YNi$_{2}$Si$_{2}$ [I4/mmm] was studied in LDA, where its mean density of states in a window of roughly ±0.2 eV centred on E$_{F}$ equals 0.597 states/eV per atom.
Ba$_{2}$Fe$_{2}$OS$_{2}$F$_{2}$ [I4/mmm] was studied in optB88-vdW, where its mean density of states in a window of roughly ±0.2 eV centred on E$_{F}$ equals 0.395 states/eV per atom, its spin polarization ratio near the Fermi energy equals -60.26 % and its maximum atom-resolved spin moment equals 3.412 μB.
Ni6Cu2C [Fm-3m] was studied in r²SCAN, where its mean density of states in a window of roughly ±0.2 eV centred on E$_{F}$ equals 0.951 states/eV per atom.
HfMo$_{2}$TiN$_{2}$ [Pm] (at the lattice parameters of HfZr$_{2}$TiN$_{2}$) was studied in GGA-PBEsol, where its mean density of states in a window of roughly ±0.2 eV centred on E$_{F}$ equals 0.694 states/eV per atom, its unscreened plasma energy averaged over polarisation directions equals 3.383 eV and its directionally averaged resistivity–mean free path product equals 14.10 10⁻¹⁶ Ω m².